| formula | symmetry | system | method | distance from Fe to N (the 3 nearest N) [Å] | stretching force constant between Fe and N (the 3 nearest N) [eV/Å²] | distance from Fe to In (the 3 nearest In) [Å] | stretching force constant between Fe and In (the 3 nearest In) [eV/Å²] | distance from Fe to In (the 4th to 6th nearest In) [Å] | stretching force constant between Fe and In (the 4th to 6th nearest In) [eV/Å²] |
|---|---|---|---|---|---|---|---|---|---|
| wurtzite InN | P63mc | interstitial Fe, charge +2, 4 unpaired electrons | r2SCAN meta-GGA | 1.96 | 7.4 | 2.61 | 5.8 | 2.83 | 2.7 |